Calculated properties

Crystal & Space group & Functional & Result \\
\hline
Li2Cr2O7·2H2O & C2/c & r2SCAN shifted to the HSE06 gap & refractive index at long wavelengths 1.91; electronic permittivity 3.65; refractive index at 589 nm 1.98; birefringence at long wavelengths 0.167; birefringence at 589 nm 0.179; Abbe number 18 \\
Ta6W2Mo & C2/m & r2SCAN & states at the Fermi level 0.84 per eV per atom \\
ordered Ca2Ga0.5Al0.5 & F-43m & r2SCAN & density 2.31 g/cm³ \\
CaMg6NiO8 & P4/mmm & r2SCAN+U & largest spin moment within a sphere 1.64 μB \\
FeC6N2H4Br2 & Pmc21 & r2SCAN+rVV10 shifted to the HSE06 gap & calculated onset above band gap 0.07 eV; onset of direct absorption at 10 per μm 2.44 eV; direct absorption at 589 nm 0.00 per μm; efficiency of an ideal solar cell 0.5 μm thick by direct absorption 14.0 % \\
SrIrSi3 & I4mm & r2SCAN & interband ε2 (3 eV) 12; interband ε2 (5 eV) 9.1 \\
EuSi2O2N2 & P1 & r2SCAN & gap slope with pressure 6.3 meV/GPa; calculated gap slope with log volume -0.72 eV; calculated least direct gap slope with log volume -0.79 eV; log moment slope with log volume 0.01; hydrostatic bulk modulus 115 GPa \\
Ca2RhIrN2 & Pmmm & r2SCAN & electrons per atom (filled shells, Rh 4d) 8.0; band centre from the Fermi level (filled shells, Rh 4d) -2.54 eV; electrons per atom (filled shells, Ir 5d) 7.7; band centre from the Fermi level (filled shells, Ir 5d) -2.69 eV; electrons per atom (filled shells, N 2p) 4.3; band centre from the Fermi level (filled shells, N 2p) -4.80 eV \\
CaCu5In & I-4m2 & r2SCAN & reflectance (450 nm) 51 %; reflectance (550 nm) 65 %; reflectance (633 nm) 77 %; reflectance (650 nm) 78 % \\
Cr2FePt9 & P4/mmm & r2SCAN & net magnetic moment 0.9 μB per atom \\
WMo3Se2S6 & P-6m2 & r2SCAN+rVV10 & hole mass (in the ab plane) 0.57 m_e; hole mass (along c) 12 m_e \\
CsEuBi & P4/nmm & r2SCAN+rVV10 & electron density of states mass 0.26 m_e; effective density of conduction states at 300 K 3.3e+18 per cm³; distance to the next conduction band of its spin 0.01 eV; distance to the conduction bottom of the other spin 0.03 eV; hole mass 45 m_e; hole density of states mass 33 m_e \\
ordered Mg0.75Zn0.25Ga3 & P4/mmm & r2SCAN & elastic constant (C11) 79.4 GPa; elastic constant (C12) 49.9 GPa; elastic constant (C13) 48.6 GPa; elastic constant (C33) 83.9 GPa; elastic constant (C44) 1.6 GPa; elastic constant (C66) 12.5 GPa \\
β-Lu2Si2O7 & - & r2SCAN & elastic constant (C46) 25.6 GPa \\
BaAl2Sn2 & Pnma & r2SCAN & states at the Fermi level per eV per atom of its element (Ba 5d) 0.11; states at the Fermi level per eV per atom of its element (Al 3p) 0.067; states at the Fermi level per eV per atom of its element (Sn 5s) 0.017; states at the Fermi level per eV per atom of its element (Sn 5p) 0.16 \\
BaCu5ZnP2 & P4/mmm & r2SCAN & mean interband ε2 from 800 to 2500 nm 12 \\
Ho2Fe3Si5 & P4/mnc & r2SCAN & elastic constant (C11) 315 GPa; elastic constant (C12) 55.3 GPa; elastic constant (C13) 74.4 GPa; elastic constant (C33) 220 GPa; elastic constant (C44) 112 GPa; elastic constant (C66) 109 GPa \\
Pd2ZnAl3 & P4/mmm & r2SCAN & mean Bader basin volume (Pd) 22.5 Å³; mean Bader basin volume (Zn) 16.3 Å³; mean Bader basin volume (Al) 8.4 Å³ \\
Rb2Cu2HfSe4 & C2/m & r2SCAN+rVV10 & mean Bader charge (Rb) 0.78 e; mean Bader charge (Cu) 0.36 e; mean Bader charge (Hf) 2.10 e; mean Bader charge (Se) -1.09 e \\
TiTa2Pt & Ama2 & r2SCAN & formation energy -0.6 eV per atom \\
Y3Au4Si4 & Immm & r2SCAN & mean Bader charge (Y) 1.72 e; mean Bader charge (Au) -1.00 e; mean Bader charge (Si) -0.29 e \\
Pt3Sn2 & Cmcm & r2SCAN & mean Bader basin volume (Pt) 20.6 Å³; mean Bader basin volume (Sn) 16.4 Å³ \\
BaCo2Ge2 & Fddd & r2SCAN & states at the Fermi level 0.47 per eV per atom \\
VPt8Ga2 & C2/m & r2SCAN & volume 15 Å³ per atom \\